Simulation summary

(11-20)-oriented Ni2CoFe surface (space group P-3m1), 6.2 Å slab / DFT-PBEsol / net spin moment: 1.46 μB/atom
Rh2LaO6 (space group P-31m) / optB88-vdW / net spin moment: 0.21 μB/atom
(110)-oriented Pt8Co surface (space group I4/mmm), 5.8 Å slab / DFT-PBEsol / net spin moment: 0.38 μB/atom
(110)-oriented CrMo2W surface (space group F-43m), 4.3 Å slab / DFT-PBEsol / net spin moment: 0.00 μB/atom